We ran r²SCAN+rVV10 on tetragonal Ir1 Sb32 Sm16 Zn7 [I4̄2m] and found that its volume is 26.5 Å³/atom.